DFT results

When an In atom (bonded to 5 O at 2.06 to 2.27 Å) in a-InGaZnO$_{4}$ (non-defective cell, melt-quench realization 6) is calculated with LAK on r2SCAN geometries (remark: such values missed their lab check, which had only other elements; a learned potential made the glass), the ¹¹⁵In NQCC (C_Q) is -176 MHz.